Calculated properties

Task: estimate the HISS + transition-state theory with a kT/h prefactor result for a threefold-coordinated Ga atom with one dangling bond and three As neighbours, near the interface between HfO₂ and GaAs(110) (1.0 Å into the GaAs from interface 1, the upper (110) face of GaAs against HfO2, total charge +1, reaction: Ga-H + H on an anion → bare Ga + H2) (remark: one path at one site in one model; not checked against measurements).
Answer: log10 k_r (s⁻¹, ZPE-corrected, T = 125 °C) 8.1 and log10 k_r (s⁻¹, ZPE-corrected, T = 400 °C) 10.3

Task: estimate the r²SCAN+rVV10 + transition-state theory with a kT/h prefactor result for a Si DB backed by three Si atoms near the Si(001)/HfSiO₄ interface (0.6 Å into the Si from interface 1, the upper (001) face of Si against HfSiO4, total charge 0, reaction: Si• + H2S → Si-SH + H) (remark: one path at one site in one model; a route with other bond changes is lower; the released atom ends up bonded, not free; an end point may not be fully relaxed; more than one step, with one saddle converged; not checked against measurements).
Answer: log10 k_r (s⁻¹, ZPE-corrected, T = 125 °C) 9.5 and log10 k_r (s⁻¹, ZPE-corrected, T = 400 °C) 11.1

Task: estimate the HSE06 + transition-state theory with a kT/h prefactor result for a regular N atom near the interface of Si4O5N2 on Si(001) (0.1 Å into the amorphous Si4O5N2 from interface 2, total charge +1, reaction: H in a bond of the channel → H on the interface's N) (remark: one path at one site in one model; not checked against measurements).
Answer: log10 k_r (s⁻¹, ZPE-corrected, T = 125 °C) -9.8 and log10 k_r (s⁻¹, ZPE-corrected, T = 400 °C) -0.3

Task: estimate the RPBE + transition-state theory with a kT/h prefactor result for a regular Si-Si bond near the interface of SiO2 on Si(001) (model 3) (1.6 Å into the Si from interface 1, total charge 0, reaction: Si-Si + H2S → Si-SH + H-Si) (remark: one path at one site in one model; an end point may not be fully relaxed; more than one step, with one saddle converged; the products have a lower arrangement; not checked against measurements).
Answer: log10 k_r (s⁻¹, ZPE-corrected, T = 125 °C) 1.2 and log10 k_r (s⁻¹, ZPE-corrected, T = 400 °C) 6.2

Task: estimate the RPBE + transition-state theory with a kT/h prefactor result for a Si₂Ge≡Si• defect at the SiO₂/Si₀.₇₅Ge₀.₂₅(110) interface, Si₀.₇₅Ge₀.₂₅ pseudomorphic to Si (0.8 Å into the Si0.75Ge0.25 from interface 2, total charge 0, reaction: Si• + H2O → Si-OH + H) (remark: one path at one site in one model; the bonds that change differ from those named; the released atom ends up bonded, not free; not checked against measurements).
Answer: log10 k_r (s⁻¹, ZPE-corrected, T = 125 °C) 9.6 and log10 k_r (s⁻¹, ZPE-corrected, T = 400 °C) 11.2

Task: estimate the r²SCAN+rVV10 + transition-state theory with a kT/h prefactor result for an S vacancy near the interface of amorphous HfO₂ on single-layer WS₂ (1.5 Å into the monolayer WS2 from interface 2, total charge +1, reaction: H in the S vacancy → the vacancy + H on a nearby anion) (remark: one path at one site in one model; the products have a lower arrangement; not checked against measurements).
Answer: log10 k_r (s⁻¹, ZPE-corrected, T = 125 °C) -15.8 and log10 k_r (s⁻¹, ZPE-corrected, T = 400 °C) -3.9

Task: estimate the r²SCAN+rVV10 + transition-state theory with a kT/h prefactor result for an As dangling bond backed by two Ga and one As, near the Al₂O₃/As-terminated GaAs(001) interface (1.6 Å into the GaAs from interface 2, the lower As-terminated (001) face of GaAs against Al2O3, total charge 0, reaction: As-H + H2O → As-OH + H2) (remark: one path at one site in one model; a route with other bond changes is lower; an end point may not be fully relaxed; more than one step, with one saddle converged; a lower spin state wasn't relaxed; not checked against measurements).
Answer: log10 k_r (s⁻¹, ZPE-corrected, T = 125 °C) -12.0 and log10 k_r (s⁻¹, ZPE-corrected, T = 400 °C) -1.6

Task: estimate the HSE06 + transition-state theory with a kT/h prefactor result for a Si dangling bond back-bonded to three O atoms near the interface of SiO₂ on Si₀.₅Ge₀.₅(001) strained to Si (3.6 Å into the amorphous SiO2 from interface 2, total charge 0, reaction: Si-F + H2O → Si-OH + HF) (remark: one path at one site in one model; the products have a lower arrangement; not checked against measurements).
Answer: log10 k_r (s⁻¹, ZPE-corrected, T = 125 °C) 6.6 and log10 k_r (s⁻¹, ZPE-corrected, T = 400 °C) 9.4

Q: What does r²SCAN+rVV10 + transition-state theory with a kT/h prefactor give for a Si DB backed by three Si atoms near the Si(001)/Si₂N₂O interface (1.0 Å into the Si from interface 2, total charge 0, reaction: Si• + H2O → Si-OH + H) (remark: one path at one site in one model; the bonds that change differ from those named; the released atom ends up bonded, not free; not checked against measurements)?
A: The log10 k_r (s⁻¹, ZPE-corrected, T = 125 °C) is -1.2 and the log10 k_r (s⁻¹, ZPE-corrected, T = 400 °C) is 4.8.

Q: What does r²SCAN+rVV10 + transition-state theory with a kT/h prefactor give for a regular Hf-O bond near the interface of HfO2 on Ge(001) (1.8 Å into the amorphous HfO2 from interface 1, the upper (001) face of Ge against HfO2, total charge 0, reaction: among the atoms of Hf-O + H2O, a step that breaks Ge-Ge, O-Hf, O-Hf, Hf-O and O-H and forms Ge-O, Hf-O, Hf-O and O-H) (remark: one path at one site in one model; a more direct path may be much lower; an end point may not be fully relaxed; r2SCAN's zero-point terms may not suit the hybrids; not checked against measurements)?
A: The log10 k_r (s⁻¹, ZPE-corrected, T = 125 °C) is -16.8 and the log10 k_r (s⁻¹, ZPE-corrected, T = 400 °C) is -4.4.

Q: What does HISS + transition-state theory with a kT/h prefactor give for Si dangling bond back-bonded to two Si and one O near the HfO₂/Si(001) interface (0.6 Å into the Si from interface 2, the lower (001) face of Si against HfO2, total charge 0, reaction: Si• + H2O → Si-OH + H) (remark: one path at one site in one model; the released atom ends up bonded, not free; an end point may not be fully relaxed; more than one step, with one saddle converged; not checked against measurements)?
A: The log10 k_r (s⁻¹, ZPE-corrected, T = 125 °C) is -5.3 and the log10 k_r (s⁻¹, ZPE-corrected, T = 400 °C) is 2.4.

Q: What does HSE06 + transition-state theory with a kT/h prefactor give for a Si dangling bond (three C back-bonds) near the nitrided SiO₂/4H-SiC(0001) and (000-1) interfaces (0.7 Å into the 4H-SiC from interface 1, the Si face, (0001), of 4H-SiC against nitrided SiO2, total charge 0, reaction: Si-F + H2O → Si-OH + HF) (remark: one path at one site in one model; an end point may not be fully relaxed; not checked against measurements)?
A: The log10 k_r (s⁻¹, ZPE-corrected, T = 125 °C) is -6.1 and the log10 k_r (s⁻¹, ZPE-corrected, T = 400 °C) is 1.9.

Task: estimate the r²SCAN + transition-state theory with a kT/h prefactor result for near-interface oxygen vacancy in a-La₂O₃/a-SiO₂ (1.2 Å into the amorphous SiO2 from interface 1, total charge 0, reaction: Si-Si + a free H atom → Si• + H-Si, or a bridge of H) (remark: one path at one site in one model; may include a change elsewhere in the stack; not checked against measurements).
Answer: log10 k_r (s⁻¹, ZPE-corrected, T = 125 °C) -0.6 and log10 k_r (s⁻¹, ZPE-corrected, T = 400 °C) 5.1

Q: What does r²SCAN + transition-state theory with a kT/h prefactor give for an ordinary near-interface As–As bond in Al₂O₃/In₀.₅Ga₀.₅As(001) (As-terminated substrate) (1.2 Å into the In0.5Ga0.5As from interface 1, the upper As-terminated (001) face of In0.5Ga0.5As against Al2O3, total charge 0, reaction: among the atoms of As-As + NH3, a step that breaks As-Al, O-Al and N-H and forms As-H) (remark: one path at one site in one model; a more direct path may be much lower; the products have a lower arrangement; not checked against measurements)?
A: The log10 k_r (s⁻¹, ZPE-corrected, T = 125 °C) is 1.1 and the log10 k_r (s⁻¹, ZPE-corrected, T = 400 °C) is 6.1.

Q: What does r²SCAN+rVV10 + transition-state theory with a kT/h prefactor give for Si dangling bond back-bonded to two Si and one O near the Al₂O₃/Si(001) interface (0.6 Å into the Si from interface 2, the lower (001) face of Si against Al2O3, total charge 0, reaction: Si• + NH3 → Si-NH2 + H) (remark: one path at one site in one model; the bonds that change differ from those named; the released atom ends up bonded, not free; not checked against measurements)?
A: The log10 k_r (s⁻¹, ZPE-corrected, T = 125 °C) is 0.9 and the log10 k_r (s⁻¹, ZPE-corrected, T = 400 °C) is 6.0.

Q: What does r²SCAN + transition-state theory with a kT/h prefactor give for an In dangling bond (backed by two P and one O) near the interface of HfO2 on In-terminated InP(001) (0.9 Å into the InP from interface 2, the lower cation-terminated (001) face of InP against HfO2, total charge +1, reaction: In-H → bare In + H in a nearby bond) (remark: one path at one site in one model; more than one step, with one saddle converged; the products have a lower arrangement; not checked against measurements)?
A: The log10 k_r (s⁻¹, ZPE-corrected, T = 125 °C) is 8.8 and the log10 k_r (s⁻¹, ZPE-corrected, T = 400 °C) is 10.7.